DFT results

| compound | symmetry | method | remark | heat of formation [eV atom⁻¹] |
|---|---|---|---|---|
| Ni₄PdCuSn₂ | #166 | PW91 | - | -0.1 |
| AgAu₇ | #225 | LDA | doubtful: it includes the strain energy of another functional's geometry | 0.0 |